compound	space group	method	remark	enthalpy of formation [eV per atom]
SrPtAl₂Si	I4mm	SCAN+rVV10	doubtful: it includes the strain energy of another functional's geometry	-0.9
Zr₅GeN₈	I-4	WC	doubtful: it includes the strain energy of another functional's geometry	-1.3
V₃Mo	Cmcm	SevenNet-l3i5 (machine-learned potential)	-	-0.1
Pb₃Sn₂SSe₄	I4/mmm	optPBE-vdW	doubtful: it includes the strain energy of another functional's geometry	-0.6
ScNbO₄	C2/m	HSE	-	-3.2
Pu₂Pd₂In	P4/mbm	PET-OMat-S (machine-learned potential)	not the ground state	-0.6
In₃Se₄	R-3m	BEEF-vdW	-	-0.5
MgCd3Hg4Se8	C2	GGA-PBEsol	-	-0.4